YSc2Au2 (P4/mbm)
functional: r2SCAN
total spin magnetic moment with spin-orbit coupling: 0.00 μB per formula unit

La6AuSn2 (P-62m)
functional: r2SCAN
total spin magnetic moment with spin-orbit coupling: 3.20 μB per formula unit

Ti$_5$Sb$_3$ (P6$_3$/mcm)
functional: r2SCAN
total spin magnetic moment with spin-orbit coupling: 1.76 μB per formula unit

SnMn$_2$MgO$_6$ (R3)
functional: r²SCAN+U
total spin magnetic moment with spin-orbit coupling: 8.00 μB per formula unit